compound & symmetry & system & functional & ionization energy [eV] \\
\hline
monoclinic Sn₂CaK₂S₄ (010) & C2/m & 8.1 Å film & PBEsol & 4.49 \\